DFT results

Crystal & Space group & System & Functional & Remark & Result & experiment \\
\hline
tetrataenite (NiFe) & - & +2.4% [001] uniaxial strain, lateral dimensions fixed & WC & - & DOS near EF (about ±0.2 eV) 0.647 states/eV per atom; mean Fermi velocity ⟨vF⟩ 4.462 10⁵ m/s; spin polarization near EF -30.05 %; largest single-site spin moment (m_max) 2.579 μB & unstrained Fe0.5Ni0.5 (alloy, Fm-3m): ordered moment 2.54 μB (single crystal, for Fe, 300 K, disordered, neutron scattering) \\
CrS & P63/mmc & - & PBEsol & not the ground state; doubtful & DOS near EF (about ±0.2 eV) 0.742 states/eV per atom & - \\